compound & system & method & remark & Fermi level above the amorphous Si3N4 VBM at which charge states +1 and 0 have equal formation energy [eV] \\
\hline
a Si dangling bond (backed by two N and one O) with added S near the interface of SiO2 on Si3N4 & 0.7 Å into the amorphous Si3N4 from interface 2 & HISS & one site in one model; a lower structure may be missing; the passivant also bonds to other atoms; a nearby site is lower; a lower state of another sort isn't counted; the same calculation in HSE06 missed its lab check & 0.25 \\